First-principles data

Crystal, Space group, System, Method, Softest optical mode frequency at q = 0 (negative if unstable) [cm^-1]
HfO2, "P42/mnm, no. 136", on the lattice of TiO2, PBEsol, -220.5
ScTaO4, "P21, no. 4", -, PBEsol, 120.8
TaNbC2, Pmma, -, SevenNet-l3i5 (machine-learned potential), 127.0
NbTe2, -, freestanding sheet, revPBE, 100.1
TiSiO4, "R-3m, no. 166", -, SevenNet-0+D3(BJ) (machine-learned potential), -180.6
epsilon-Fe, -, +1% biaxial strain in the (0001) plane, MEAM (force field), 131.6
elpasolite Cs2NaBiF6, "Fm-3m, no. 225", -, PBE, 35.59
Au2PbP2, "Cmcm, no. 63", -, PBE, 20.18
ordered Ge1.5Si1.5N4, "R3, no. 146", -, PET-OMat-S (machine-learned potential), 168.6
ordered Cd0.5Mg0.5S0.5Te0.5, "R3m, no. 160", +1% biaxial strain in the (10-10) plane, PBE, 54.05
ordered Si0.1875Ge0.8125, "P3m1, no. 156", -, PET-OMat-S (machine-learned potential), 33.85
NiV2, Fm-3m, -, PBEsol, 228.8